DFT results

Compound & Space group & Case & Theory & Result \\
\hline
ordered Mg0.5Zn0.5Se & P-4m2, #115 & Se-site Bi, an ordered alloy & DD-RSH-CAM & r_min(Bi–Se), charge state q = +3 2.75 angstrom; off-center displacement of Bi (charge state +3) 1.21 angstrom; r_min(Bi–Zn), charge state q = +1 2.70 angstrom; off-center displacement of Bi (charge state +1) 0.51 angstrom; r_min(Bi–Zn), charge state q = 0 2.64 angstrom; off-center displacement of Bi (charge state 0) 0.11 angstrom \\
MgZn3Se4 & P-43m & Bi on Zn's site, an ordered alloy & HSE06 & r_min(Bi–Se), charge state q = +2 2.71 angstrom; off-center displacement of Bi (charge state +2) 0.01 angstrom; r_min(Bi–Se), charge state q = +1 2.78 angstrom; off-center displacement of Bi (charge state +1) 0.00 angstrom; r_min(Bi–Se), charge state q = 0 2.79 angstrom; off-center displacement of Bi (charge state 0) 0.69 angstrom \\